{"formula": "interstitial H in amorphous In2O3 (in cells of 150 atoms)", "case": "150-atom sample no. 1", "xc": "HSE06 (relaxed in HSE06)", "remark": "a learned potential made the glass; the activation energy is too high, to judge by measurements on In-Ga-Zn oxides", "effective long-range hopping barrier with the deepest site as energy zero, charge +1 [eV]": 1.28}
{"formula": "H interstitial in amorphous InGaZnO4 (cooling rate 3 K/ps)", "case": "168-atom sample no. 6", "xc": "DD-PBE0", "remark": "a learned potential made the glass; the activation energy is too high, to judge by measurements", "effective long-range hopping barrier with the deepest site as energy zero, charge +1 [eV]": 1.35}
{"formula": "H interstitial in amorphous SnO2", "case": "156-atom sample no. 1", "xc": "HISS", "remark": "a learned potential made the glass; the activation energy is too high, to judge by measurements on In-Ga-Zn oxides", "effective long-range hopping barrier with the deepest site as energy zero, charge +1 [eV]": 1.39}
{"formula": "V_O defect in amorphous In-Zn oxide, In/Zn = 1/2", "case": "156-atom sample no. 5", "xc": "r²SCAN", "remark": "a learned potential made the glass; not checked against measurements; corrected for the glass's own relaxation", "effective long-range hopping barrier with the deepest site as energy zero, charge +2 [eV]": 1.33}
{"formula": "interstitial H in amorphous In-W oxide (In:W = 5:1)", "case": "165-atom sample no. 2", "xc": "HSE06 (relaxed in HSE06)", "remark": "a learned potential made the glass; the activation energy is too high, to judge by measurements on In-Ga-Zn oxides", "effective long-range hopping barrier with the deepest site as energy zero, charge +1 [eV]": 1.72}
{"formula": "amorphous tin zinc oxide (Sn:Zn = 1:2 in atomic ratio) with interstitial hydrogen", "case": "154-atom sample no. 1", "xc": "HSE06", "remark": "a learned potential made the glass; the activation energy is too high, to judge by measurements on In-Ga-Zn oxides", "effective long-range hopping barrier with the deepest site as energy zero, charge +1 [eV]": 1.29}
{"formula": "amorphous indium magnesium oxide (In:Mg = 5:1 in atomic ratio) with interstitial hydrogen", "case": "145-atom sample no. 6", "xc": "HSE06 (relaxed in HSE06)", "remark": "a learned potential made the glass; the activation energy is too high, to judge by measurements on In-Ga-Zn oxides", "effective long-range hopping barrier with the deepest site as energy zero, charge +1 [eV]": 1.54}
{"formula": "amorphous indium germanium oxide (In:Ge = 5:1 in atomic ratio) with interstitial hydrogen", "case": "155-atom sample no. 6", "xc": "HSE06", "remark": "a learned potential made the glass; the activation energy is too high, to judge by measurements on In-Ga-Zn oxides", "effective long-range hopping barrier with the deepest site as energy zero, charge +1 [eV]": 1.23}
{"formula": "H interstitial in amorphous In-Ga-Zn-O (In:Ga:Zn = 5:1:6)", "case": "162-atom sample no. 6", "xc": "DD-PBE0", "remark": "a learned potential made the glass; the activation energy is too high, to judge by measurements", "effective long-range hopping barrier with the deepest site as energy zero, charge +1 [eV]": 1.01}
{"formula": "H interstitial in amorphous In-W-Zn-O (In:W:Zn = 3:1:2)", "case": "155-atom sample no. 5", "xc": "HSE06 (relaxed in HSE06)", "remark": "a learned potential made the glass; the activation energy is too high, to judge by measurements on In-Ga-Zn oxides", "effective long-range hopping barrier with the deepest site as energy zero, charge +1 [eV]": 1.29}
{"formula": "interstitial H in amorphous In-Hf oxide (In:Hf = 5:1)", "case": "155-atom sample no. 1", "xc": "r²SCAN", "remark": "a learned potential made the glass; the activation energy is too high, to judge by measurements on In-Ga-Zn oxides", "effective long-range hopping barrier with the deepest site as energy zero, charge +1 [eV]": 1.37}